DFT results

DySm₃N₄ (Pm3̄m); r2SCAN; E_f -1.79 eV/atom
CoBaGe (P4/nmm); r²SCAN+SOC; anisotropy constant K 0.23 MJ/m³; MCA energy 0.12 meV per magnetic atom
ScAu₃O₆ (P1̄), native Sc interstitial, in equilibrium with the host's decomposition products; r²SCAN with HSE06 band edges (remark: further charges may be stable); defect formation energy ΔHD,q (q = +3, EF = EV) 0.64 eV
glassy Se₆₄Sb₃₆; r2SCAN; static k value 20.784
InAuCu₂S₄ (I4̄2m); r2SCAN; Cu root mean square displacement (1D RMSD) at 0 K 0.051 Å; Au root mean square displacement (1D RMSD) at 0 K 0.050 Å; In root mean square displacement (1D RMSD) at 0 K 0.043 Å; S root mean square displacement (1D RMSD) at 0 K 0.052 Å
monoclinic tungsten trioxide (P2₁/c), native W interstitial; r²SCAN with HSE06 band edges (remark: further charges may be stable); (3+/2+) level relative to the valence band maximum 2.86 eV; (3+/2+) level's depth below the conduction band minimum 0.04 eV; (2+/+) level relative to the valence band maximum 2.88 eV; (2+/+) level's depth below the conduction band minimum 0.02 eV; (+/0) level relative to the valence band maximum 2.90 eV; (+/0) level's depth below the conduction band minimum 0.00 eV
wurtzite silver iodide, cell and ions relaxed in r2SCAN+rVV10; an optimally tuned hybrid with spin-orbit coupling; calculated minimum vertical gap between the valence and conduction bands 3.09 eV; vs measured: band gap = 2.8 eV (wurtzite, 300 K)
P6/mmm Li3N(10-10) on Pbca ZnAs(100); r²SCAN+rVV10 with HSE06 band edges; ΔEv (Li₃N relative to ZnAs) 0.34 eV; ΔEc (Li₃N relative to ZnAs) 1.43 eV
AuHf₂C (R3̄m), 197Au Mössbauer spectrum; r2SCAN; electric quadrupole splitting at the gold nucleus -4.86 mm/s; EFG Vzz (Au) -45.8 ×10²¹ V/m²; EFG asymmetry (Au) 0.00
indium gallium zinc oxide (R3m), Nb atom occupying a Ga lattice site, growth conditions most conducive to defect formation; r²SCAN with HSE06 band edges (remark: further charges may be stable); defect formation energy ΔHD,q (q = +2, EF = EV) -4.25 eV; defect formation energy ΔHD,q (q = +1, EF = EV) -1.50 eV
TiGeO₄ (P2₁/c), calculated at 300 K; r2SCAN; percentage share of four-phonon interactions in the scattering of heat-conducting phonons 15; percentage contribution of tunneling to thermal conductivity 16
MnCr₃As₄ (P2/m); r²SCAN+SOC; Mn orbital moment for magnetization along [1 0 −0.28] 0.015 μB; Mn orbital moment for magnetization along [0.32 0 1] 0.019 μB
ZrGeTe3Se (Cmc21), holes; HSE06+SOC; highest power factor normalised by the relaxation time at room temperature with a Seebeck coefficient of magnitude no less than 100 microvolts per K 2.7 ×10¹⁰ W/(m K² s); highest power factor normalised by the relaxation time at 600 K with a Seebeck coefficient of magnitude no less than 100 microvolts per K 8.9 ×10¹⁰ W/(m K² s)
AlPd₈Fe₂ (C2/m); r²SCAN+SOC; orbital magnetic moment of iron with spins along the b axis 0.055 μB; Fe orbital moment for magnetization along [0.20 0 1] 0.062 μB
Sr3CaIrO6 (R-3c), neutral Sr vacancy, Sr-rich; r2SCAN (remark: ends as Ca on Sr's site, 4.9 Å from a vacancy of Ca); formation enthalpy 5.54 eV
Sn₄Co₄Sr₃ (I4̄3m); r²SCAN+SOC; anisotropy constant K -0.20 MJ/m³; MCA energy -0.080 meV per magnetic atom